{"formula": "Co", "sg": "P63/mmc", "case": "cleavage through a sheet of Zn on Co sites in the (0001) plane, 4.78 Zn per nm² or 1 per 4 primitive cells of the plane, neutral cell, cut between atomic planes 1.98 Å apart", "xc": "r2SCAN on rescaled PBEsol geometries", "remark": "the same calculation in PBEsol missed its lab check", "change in the relaxed work of separation per Zn atom (its segregation energy from the crystal to the new surface, negative if it embrittles) [eV]": -0.73, "relative change in the relaxed work of separation (from the pure crystal's) [%]": -12.7}